crystal & space group & functional & remark & ΔH_mix relative to RbCdYBr6 (P312) and RbCdYCl6 (P312) [meV atom⁻¹] \\
\hline
RbCdYBrCl5 & P1, No. 1 & LDA & doubtful: it includes the strain energy of another functional's geometry & -0.982 \\
RbCdYBr5Cl & P1, No. 1 & LAK & doubtful: it includes the strain energy of another functional's geometry & -1.208 \\